Simulation summary

With DFT (r2SCAN), we obtain for LuAsSe [Pnma] (remark: metallic, and in good metals electrons carry most of the heat) a K/μ of 1.52, a speed of sound (longitudinal) of 4.27 km s⁻¹, a sound velocity v_T (shear mode) of 2.53 km s⁻¹, a Debye velocity of 2.80 km s⁻¹, a Debye temperature θ_D of 301 K and a minimal lattice thermal conductivity (k_min) of 0.68 W m-1 K-1.